Benchmark for Cr2S3 (P-31c)

Curie-Weiss temperature. Measurements give -525 K (trigonal, fitted over 210-1100 K). Calculations give -86 K with r2SCAN.

Density. Measurements give 3.87 g/cm³ (hexagonal). Calculations give 3.93 g/cm³ with r²SCAN+rVV10 and 3.85 g/cm³ with r2SCAN.